* Zr₃AlN (Cmcm), Ti substituting for Zr (14-fold site), 1 in 18: optB88-vdW (remark: doubtful: it includes the strain energy of another functional's geometry) energy of substitution 0.38 eV
* C54 RuAl₂: PBEsol volume 13.8 Å3/atom
* Au3Ag2 (P4/m), (110) surface, 18.0 Å film: r²SCAN work function 4.52 eV
* Zr₂Ta₂Se₇S (P3m1), far pair: HSE06+D3(BJ) density of electronic states g(E) within roughly 0.4 eV on either side of the Fermi level 0.295 states/eV per atom
* SrAgBi (Pnma), (001) face, 12.7 Å film: PBEsol theoretical VBM–CBM gap 0.00 eV
* Ga₂Al₆B₈CN₁₅ (P1): LDA (remark: doubtful) maximum local spin moment 0.000 Bohr magnetons
* Ti₆Rh₇Al₁₆ (Fm3̄m), Au substituting for Rh (site 1 of 2), 1 in 7: r²SCAN lattice constant a 12.10 angstrom, average distance from the dopant site to its 8 nearest neighbors 2.585 angstrom, relative change in mean atomic volume 1.459 %
* InAlBP₃ (P3m1), (112̄0) face, 3.7 Å film: HSE06 surface formation energy 0.35 J m-2